Simulation summary

Crystal & Symmetry & Functional & Result \\
\hline
Sr$_{5}$AgO$_{6}$ & C2/m, monoclinic & r2SCAN meta-GGA & mean Ag Bader volume 18.8 Å3; mean Sr Bader volume 16.6 Å3; mean O Bader volume 16.0 Å3 \\
NdPS & Pnma, orthorhombic & r2SCAN meta-GGA & mean Nd Bader volume 18.3 Å3; mean P Bader volume 22.2 Å3; mean S Bader volume 25.7 Å3 \\
Co$_{3}$Pd$_{4}$ & C2/m, monoclinic & r2SCAN meta-GGA & mean Co Bader volume 11.1 Å3; mean Pd Bader volume 15.3 Å3 \\
La$_{2}$Ir$_{3}$PtGa$_{4}$ & P$\bar{4}$m2, tetragonal & r2SCAN meta-GGA & mean La Bader volume 20.6 Å3; mean Ir Bader volume 24.1 Å3; mean Pt Bader volume 21.9 Å3; mean Ga Bader volume 13.6 Å3 \\
Sr$_{2}$Cu$_{5}$Al$_{5}$ & Pmmm, orthorhombic & r2SCAN meta-GGA & mean Sr Bader volume 17.8 Å3; mean Cu Bader volume 19.4 Å3; mean Al Bader volume 15.5 Å3 \\
NdAuSn & P6$_{3}$/mmc, hexagonal & r2SCAN meta-GGA & mean Nd Bader volume 21.3 Å3; mean Au Bader volume 27.8 Å3; mean Sn Bader volume 27.5 Å3 \\
Mn$_{2}$Cr$_{13}$S$_{20}$ & P$\bar{1}$, triclinic & r2SCAN meta-GGA & mean Mn Bader volume 10.8 Å3; mean Cr Bader volume 9.8 Å3; mean S Bader volume 22.4 Å3 \\
PrNiIn$_{4}$ & Cmcm, orthorhombic & r2SCAN meta-GGA & mean Pr Bader volume 22.9 Å3; mean Ni Bader volume 16.5 Å3; mean In Bader volume 24.1 Å3 \\
ZrPd3Au3 & P63/m & r2SCAN meta-GGA & mean Zr Bader volume 12.4 Å3; mean Pd Bader volume 16.3 Å3; mean Au Bader volume 18.8 Å3 \\
KSrLaCl6 & P-31c & r2SCAN+rVV10 & mean K Bader volume 22.0 Å3; mean Sr Bader volume 19.0 Å3; mean La Bader volume 20.9 Å3; mean Cl Bader volume 38.2 Å3 \\
CeAm$_{5}$N$_{6}$ & C2/m, monoclinic & r2SCAN meta-GGA & mean Ce Bader volume 17.2 Å3; mean Am Bader volume 18.2 Å3; mean N Bader volume 13.6 Å3 \\
Sr$_{2}$Pd$_{5}$Ag$_{12}$ & R$\bar{3}$m, rhombohedral & r2SCAN meta-GGA & mean Sr Bader volume 19.3 Å3; mean Pd Bader volume 18.0 Å3; mean Ag Bader volume 19.5 Å3 \\
MgTe & I4/m & r2SCAN+rVV10 & mean Mg Bader volume 7.7 Å3; mean Te Bader volume 62.0 Å3 \\
Zr4NbRh3 & P4/mmm & r2SCAN meta-GGA & mean Zr Bader volume 14.5 Å3; mean Nb Bader volume 21.9 Å3; mean Rh Bader volume 22.1 Å3 \\
CaCl2·2H2O & Pbcn & r2SCAN+rVV10 & mean Ca Bader volume 12.8 Å3; mean O Bader volume 19.9 Å3; mean H Bader volume 2.1 Å3; mean Cl Bader volume 32.7 Å3 \\
CoInGa$_{2}$ & Cmcm, orthorhombic & r2SCAN meta-GGA & mean Co Bader volume 13.9 Å3; mean In Bader volume 18.6 Å3; mean Ga Bader volume 15.7 Å3 \\
LiCu2Ge & Fm-3m & r2SCAN meta-GGA & mean Li Bader volume 3.0 Å3; mean Cu Bader volume 14.3 Å3; mean Ge Bader volume 17.9 Å3 \\
BaMnBr5 & C2/c & r2SCAN+U+rVV10 & mean Ba Bader volume 28.4 Å3; mean Mn Bader volume 11.2 Å3; mean Br Bader volume 33.3 Å3 \\
Mg$_{2}$CoAuN & P4/mmm, tetragonal & r2SCAN meta-GGA & mean Mg Bader volume 5.2 Å3; mean Co Bader volume 13.4 Å3; mean Au Bader volume 30.7 Å3; mean N Bader volume 13.7 Å3 \\
Ti$_{6}$Mo$_{2}$Zn & C2/m, monoclinic & r2SCAN meta-GGA & mean Ti Bader volume 13.3 Å3; mean Mo Bader volume 23.0 Å3; mean Zn Bader volume 21.3 Å3 \\
Ru$_{2}$TiSn & P4/mmm, tetragonal & r2SCAN meta-GGA & mean Ru Bader volume 18.3 Å3; mean Ti Bader volume 9.4 Å3; mean Sn Bader volume 15.2 Å3 \\
Co$_{3}$Cr$_{3}$Sb$_{2}$O$_{16}$ & P1, triclinic & r2SCAN+U & mean Co Bader volume 7.1 Å3; mean Cr Bader volume 6.9 Å3; mean Sb Bader volume 9.2 Å3; mean O Bader volume 12.3 Å3 \\
Ho$_{2}$OsGe$_{2}$ & C2/m, monoclinic & r2SCAN meta-GGA & mean Ho Bader volume 16.9 Å3; mean Os Bader volume 23.8 Å3; mean Ge Bader volume 21.8 Å3 \\
Y$_{3}$IrAl$_{3}$Ge$_{2}$ & P$\bar{6}$2m, hexagonal & r2SCAN meta-GGA & mean Y Bader volume 15.6 Å3; mean Ir Bader volume 38.0 Å3; mean Al Bader volume 10.5 Å3; mean Ge Bader volume 30.5 Å3 \\